Calculated properties

At the rev-vdW-DF2 level, PtSSe (space group #12) ((100) biaxial strain, ε = +2.4%) (remark: without LO-TO splitting) shows a highest zone-center phonon frequency of 317 cm-1.

According to r2SCAN, ordered Mg3Al0.5Ga0.5 (space group #123) has a density of states within about 0.2 eV of the Fermi level of 0.394 states/eV per atom.

According to PBEsol, TiNb2AlC3 (space group #160) has a lowest optical phonon at the zone centre (negative if imaginary) of 63.41 cm⁻¹.

According to HSE06, LaY3Pd4O10 (space group #6) ((001) biaxial strain, ε = -2.4%) has a calculated band gap of 3.1 eV.

According to PBEsol+DMFT, Ti3Rh (space group #63) has a largest lasting moment of a d shell in the paramagnet of 0.200 μB, a largest instantaneous moment of a d shell of 1.681 μB and a mass enhancement of the quasiparticles of 1.201.

According to TASK, PbHg3TeSe3 (space group Cm) (remark: doubtful) has a hole mass (harmonic mean over directions) of 1.397 m_e.

At the r2SCAN level, NbRu2Pt (space group #123) shows a formation energy of -0.4 eV/atom.

According to rMS-RPBEl, YTiCu (space group P4/nmm) (on the lattice of YScCu) has a density of states within about 0.2 eV of the Fermi level of 0.835 states/eV per atom, a spin polarisation near the Fermi level of 25.59 % and a largest spin moment on one atom of 0.343 μB.

According to rVV10, ZrSSe (space group #31) (using the TiSSe cell parameters) has a lowest optical phonon at the zone centre (negative if imaginary) of 24.42 cm⁻¹.

According to PBEsol, Ag2HgSnSTe3 (space group #8) (at a pressure of 8 GPa) has a density of 8.178 g/cm³, a mean distance to the nearest neighbour of 2.539 Å, a shortest distance from S to its first shell of neighbours of 2.409 Å, a longest distance from S to its first shell of neighbours of 3.004 Å and a change in volume of -20.52 %.

At the MVS level, TlSnCl3 (thallium trichlorostannate) (space group #148) shows a hole mass (harmonic mean over directions) of 1.498 m_e.

At the vdW-DF-cx level, NbMoSe3Te (space group P3m1) shows a density of states within about 0.2 eV of the Fermi level of 0.654 states/eV per atom and a largest spin moment on one atom of 0.005 μB.

According to r2SCAN, TaIrSi (space group #216) has a hole mass (harmonic mean over directions) of 0.676 m_e.

At the r2SCAN level, BaAg2Br8 (space group #97) (remark: doubtful: it relaxed to a cell whose proportions differ from the given one's by over 8%) shows a formation energy of -0.9 eV/atom.

At the HSE06 level, Na2YScSe2S2 (space group #10) shows a longitudinal speed of sound in a polycrystal of 4.910 km/s, a transverse speed of sound in a polycrystal of 2.910 km/s and an elastic Debye temperature of 337.7 K.

At the PBEsol level, Sn2GePb5 (space group #35) ((001)-plane biaxial strain: +3%, cell clamped out of plane) (remark: without LO-TO splitting) shows a highest zone-center phonon frequency of 168 cm-1.